[rev-vdW-DF2] atomic F on the Si-terminated tetragonal WSi2(112) surface, the most weakly bound atom of an adsorbed layer of 9.7 F atoms/nm² (8 per cell), with the others left on the surface, most stable site (remark: metastable, as a structure with another adatom moved lies lower): max. host atom displacement (combined effect of all F in the cell) = 1.00 angstrom, lattice distortion energy of the host per cell, induced by all F atoms together = 3.37 eV
[rev-vdW-DF2] Cl in-diffusion saddle point at the (111)-oriented Cu surface, 2.0 Cl atoms/nm², between the most stable surface site and the most stable site 2.15–4.3 Å below the surface (remark: a whole plane shifted sideways, so it may depend on the slab's size; the saddle leads to a state with a displaced host atom): maximum displacement of the host atoms = 1.63 angstrom, elastic strain energy stored in the host lattice = 3.65 eV
[rev-vdW-DF2] atomic C on the N-terminated ε-TaN(10-11) surface, 1.2 C atoms/nm², most stable site: maximum displacement of the host atoms = 0.22 angstrom, elastic strain energy stored in the host lattice = 0.71 eV
[rev-vdW-DF2] O in a subsurface interstitial site below the Al-terminated (110) face of TiAl in the γ phase, indices of the four-atom cell, the most weakly bound atom of an adsorbed layer of 10.2 O atoms/nm² (7 per cell), with the others left on the surface, most stable site up to 2.15 Å deep (remark: metastable, as a structure with another adatom moved lies lower): max. host atom displacement (combined effect of all O in the cell) = 0.91 angstrom, lattice distortion energy of the host per cell, induced by all O atoms together = 2.81 eV
[rev-vdW-DF2] C in-diffusion saddle point at the (10-11)-oriented Ru surface, 1.5 carbon atoms nm⁻², on the path linking the energetically preferred shallow (≤ 2.15 Å) and deeper (2.15–4.3 Å) subsurface positions: maximum displacement of the host atoms = 0.50 angstrom, elastic strain energy stored in the host lattice = 1.93 eV
[rev-vdW-DF2] saddle point for F diffusing into stepped Rh(211), 1.4 fluorine atoms nm⁻², on the path linking the energetically preferred shallow (≤ 2.15 Å) and deeper (2.15–4.3 Å) subsurface positions (remark: the saddle leads to a state with a displaced host atom): maximum displacement of the host atoms = 0.89 angstrom, elastic strain energy stored in the host lattice = 3.25 eV
[rev-vdW-DF2] Al-terminated RuAl(100) with subsurface interstitial F, weakest-bound F at 5.6 atoms/nm² (4/cell), most stable site at 2.15–4.3 Å depth, others still adsorbed: max. host atom displacement (combined effect of all F in the cell) = 0.43 angstrom, lattice distortion energy of the host per cell, induced by all F atoms together = 2.53 eV
[rev-vdW-DF2] interstitial P atom just below the stepped (211) surface of iridium, P coverage of 1.4 atoms/nm², most favorable site 2.15 to 4.3 Å beneath the surface (remark: metastable, as a structure with a displaced host atom lies over 1 eV lower): maximum displacement of the host atoms = 0.49 angstrom, elastic strain energy stored in the host lattice = 3.26 eV
[rev-vdW-DF2] interstitial fluorine just below the molybdenum (111) surface, least tightly bound of 3 adsorbed F per cell (5.8 per nm²), incorporated at its most favorable site up to 2.15 Å into the slab, with the others kept on the surface: max. host atom displacement (combined effect of all F in the cell) = 1.22 angstrom, lattice distortion energy of the host per cell, induced by all F atoms together = 3.57 eV
[rev-vdW-DF2] Si-terminated ZrSi2(021) with B at the transition state for inward diffusion, axes c < a < b, 1.6 B atoms/nm², between its most stable site on the surface and that up to 2.58 Å deep (remark: the saddle leads to a state with a displaced host atom): maximum displacement of the host atoms = 0.72 angstrom, elastic strain energy stored in the host lattice = 0.66 eV